{"formula": "tetragonal ZrIn2Ga", "sg": "I4/mmm", "case": "neutral Zr-on-In antisite defect (Zr(In)), 36-atom supercell, referenced to the pure elements", "xc": "DFT-HSE06", "remark": "doubtful: it includes the strain energy of another functional's geometry", "defect formation energy [eV]": 0.79}